Computed values

* S vacancy in free-standing puckered monolayer GeS: r2SCAN+rVV10 stable charge state at midgap Fermi level 0.00 e
* Ag-for-Mo substitution in a freestanding 2H-phase MoS2 monolayer: r2SCAN+rVV10 stable charge state at midgap Fermi level 0.00 e